Computed values

Formula & Symmetry & System & Functional & Result \\
\hline
tetragonal TaTiPb$_{2}$O$_{6}$ & P4/mmm & - & GGA-PBE & average DOS within approximately ±0.2 eV of the Fermi level 0.317 states/eV per atom \\
trigonal Al$_{2}$NP & P3m1 & at the lattice parameters of Ga$_{2}$NP & GGA-PBE & stiffness matrix element C44 52.73 GPa \\